[HSE06+D3(BJ)] an O dangling bond (backed by one Si) with added H near the interface of amorphous SiO2 on monolayer MoS2, 0.5 Å into the amorphous SiO2 from interface 1 (remark: one site in one model; includes a wider rearrangement of the stack; the defect moves or rebonds away from this site; a lower structure may be missing; this method missed its lab check): binding energy (positive if bound) relative to interstitial H 5.1 Å into the amorphous SiO2 (Fermi level at the VBM of monolayer MoS2) = 1.44 eV